Computed values

Crystal; Symmetry; Case; Functional; Remark; Result
MgCd2ZnS4; Pmmm; external pressure of 9 GPa; PBE; -; "longest center-to-vertex distance in the S coordination polyhedron 2.626 Å; volume strain ε_V -9.155 %"
K2NiS2O6; R-3m; -; PBE+U; -; calculated k-mesh bandgap (can be wider than the actual bandgap, values under 0.1 eV given as 0) 3.71 eV
TaVP2; Imm2; -; SCAN; -; average electron speed at the Fermi level 2.654 10⁵ m/s
NbCu; R-3m; -; PBE+SOC; -; "mean density of states in a window of roughly ±0.2 eV centred on E_F 0.854 states/eV per atom; average electron speed at the Fermi level 5.358 10⁵ m/s"
Co4GaGe3; R3; under biaxial strain of +2% in the (11-20) plane, other dimensions fixed; PBEsol; -; net magnetic moment μ 0.13 μB/atom
TaWO5; Amm2; -; PBEsol; -; ΔH_f -2.45 eV atom⁻¹
ordered InTe0.5Se0.5; -; 2D sheet; PBEsol; doubtful; CBM depth below vacuum 4.15 eV
CoBiTe; P2/m; +2.4% uniaxial strain parallel to [100]; PBE; -; "lattice parameter a 5.656 Å; lattice parameter b 3.811 Å; lattice parameter c 6.398 Å; crystal density 9.548 g/cm³; average nearest-neighbor distance 2.591 Å; shortest Bi–X distance (X in the first shell) 2.668 Å"
wurtzite CdSe; -; +2.4% biaxial strain parallel to (0001); r2SCAN; -; lowest Γ-point phonon frequency excluding acoustic modes (imaginary reported as negative) 35.58 cm^-1
Bi4Te3SSe2; Pm; under uniaxial strain of -3% in the [001] direction, other dimensions fixed; HSE06@PBE; -; calculated smallest valence-to-conduction band gap at the same k-point 0.940 eV
RuRhBr6; P-31m; -; PBE+D3(BJ); -; "crystal density 5.313 g/cm³; average nearest-neighbor distance 2.500 Å; lattice parameter a 6.390 Å; lattice parameter c 6.040 Å; average nearest-neighbor distance at the 6-coordinate Rh site 2.499 Å"
WMoS3Te; P3m1; -; LDA; -; ΔH_f -0.80 eV atom⁻¹